Simulation summary

With r2SCAN, we obtain for Cr<sub>2</sub>Na<sub>2</sub>S<sub>6</sub>Ti in C2/m (600 K) a cubic forces at classical thermal displacements percent of harmonic of 26, a four phonon percent of heat carrying phonons scattering of 18 and a tunnelling percent of conductivity of 24.